AlSc4Mg3 (P4/mmm) | vdW-DF2 | DOS near E_F (about ±0.2 eV) 1.038 states/eV per atom
Cu5Pt6Sb, slab model of the (001) surface, ≈12-Å-thick layer with the outermost Cu substituted by Ag, indices in the ordered crystal's lattice basis | HSE12 | DOS near E_F (about ±0.2 eV) 0.269 states/eV per atom
NiCoAs (F-43m), (110) surface plane, 5.7 Å thick film | vdW-DF3-opt1 | DOS near E_F (about ±0.2 eV) 0.646 states/eV per atom
InCu2Ba (R-3m), (11-20) surface plane, 9.0 Å thick film | r2SCAN+SOC | DOS near E_F (about ±0.2 eV) 0.619 states/eV per atom
AgMo6 (Fmmm) | HSE12s | DOS near E_F (about ±0.2 eV) 0.485 states/eV per atom
CrTiAs (P-62m), (10-10) surface plane, 11.4 Å thick film | DFT (PBEsol) | DOS near E_F (about ±0.2 eV) 0.736 states/eV per atom | spin polarisation of the electronic states near the Fermi level -23.97 % | maximum local spin moment 2.164 μ_B
Al2Cu3Au (I41/amd), (001) surface plane, 11.5 Å thick film | HSE06 hybrid DFT (remark: doubtful) | DOS near E_F (about ±0.2 eV) 0.316 states/eV per atom
FeIr2Pd (R-3m) | r2SCAN meta-GGA | DOS near E_F (about ±0.2 eV) 1.023 states/eV per atom | average band velocity magnitude at E_F 4.308 10⁵ m/s | spin polarisation of the electronic states near the Fermi level 18.87 % | maximum local spin moment 2.871 μ_B
Al2Cu2Ca (I4/mmm) | r2SCAN meta-GGA (remark: doubtful) | DOS near E_F (about ±0.2 eV) 0.424 states/eV per atom
In3Se4 (C2/m), (010) surface plane, 9.9 Å thick film | HISS (remark: doubtful: a missing or small moment may come from starting with too little spin, or none) | DOS near E_F (about ±0.2 eV) 0.077 states/eV per atom
La4YSe5 (I4/mmm), (110) surface, 11.9 Å film | HSE06 hybrid DFT | DOS near E_F (about ±0.2 eV) 0.515 states/eV per atom
Ag2PdSc3 (P4/mmm), (101) surface plane, 9.5 Å thick film | HISS | DOS near E_F (about ±0.2 eV) 0.593 states/eV per atom
IrW (P4/mmm) | DFT (PBEsol) | DOS near E_F (about ±0.2 eV) 0.434 states/eV per atom | average band velocity magnitude at E_F 7.989 10⁵ m/s
Ta4GeSi, slab model of the (101) surface, about 8 Å thick, with titanium in place of the outermost germanium | r2SCAN meta-GGA | DOS near E_F (about ±0.2 eV) 0.634 states/eV per atom
Al3NiSc3Si2, slab model of the (10-10) surface, ≈11-Å-thick layer with the outermost Sc substituted by Y, indices in the ordered crystal's lattice basis | mBEEF | DOS near E_F (about ±0.2 eV) 0.263 states/eV per atom
Al2CoTi (R-3m), (11-20) surface plane, 5.5 Å thick film | r2SCAN meta-GGA | DOS near E_F (about ±0.2 eV) 0.727 states/eV per atom | spin polarisation of the electronic states near the Fermi level 2.73 % | maximum local spin moment 1.731 μ_B
Zn3Ir2Ti3 (P-62m), (10-10) surface plane, 18.1 Å thick film | HSE06 hybrid DFT | DOS near E_F (about ±0.2 eV) 0.540 states/eV per atom
FeSi2 (P4/mmm), (110) surface, 7.6 Å film | HSE06 hybrid DFT | DOS near E_F (about ±0.2 eV) 0.324 states/eV per atom
In2PSb (P21/m) | DFT-LDA | DOS near E_F (about ±0.2 eV) 0.393 states/eV per atom
Zn2PtTa (P4mm), (110) surface plane, 4.0 Å thick film | DFT (PBEsol) (remark: doubtful) | DOS near E_F (about ±0.2 eV) 0.706 states/eV per atom
Mo2WNb3 (Cm), (010) surface plane, 9.6 Å thick film | r2SCAN+SOC | DOS near E_F (about ±0.2 eV) 0.991 states/eV per atom
AlZn4La5 (P4/mmm), (101) surface plane, 10.9 Å thick film | r2SCAN meta-GGA | DOS near E_F (about ±0.2 eV) 0.880 states/eV per atom
RuZr5 (P4/mmm), (110) surface plane, 9.2 Å thick film | DFT (PBEsol) | DOS near E_F (about ±0.2 eV) 1.196 states/eV per atom
Al3Cu7 (C2/m) | DFT (PBEsol) | DOS near E_F (about ±0.2 eV) 0.266 states/eV per atom
InRh3 (Pmmn) | DFT (PBEsol) | DOS near E_F (about ±0.2 eV) 1.076 states/eV per atom
ZnAgPtSc, slab model of the (110) surface, ≈9-Å-thick layer | BLYP (remark: doubtful) | DOS near E_F (about ±0.2 eV) 0.513 states/eV per atom
CoSc2Mg2 (I4/mmm) | PBEsol+SOC | DOS near E_F (about ±0.2 eV) 0.580 states/eV per atom | maximum local spin moment 0.758 μ_B | maximum absolute local orbital moment 0.034 μ_B
AlRuTi4N2 (P-6m2), (11-20) surface plane, 4.4 Å thick film | DFT (PBEsol) | DOS near E_F (about ±0.2 eV) 0.769 states/eV per atom
Rh6VMg5 (Cmmm), (010) surface plane, 6.5 Å thick film | vdW-DF-C09 | DOS near E_F (about ±0.2 eV) 0.586 states/eV per atom
Pt2RuSc3, slab model of the (10-10) surface, ~12 Å thick ({211} of the parent cubic lattice), outermost Pt replaced by Cu | HSE06 hybrid DFT (remark: doubtful) | DOS near E_F (about ±0.2 eV) 0.431 states/eV per atom
GaNi2Sc3 (P4/mmm), (110) surface plane, 11.2 Å thick film | HSE06 hybrid DFT | DOS near E_F (about ±0.2 eV) 0.524 states/eV per atom
Cu2YMg4 (R-3m), (10-11) surface plane, 12.2 Å thick film | OFR2 (remark: doubtful) | DOS near E_F (about ±0.2 eV) 0.422 states/eV per atom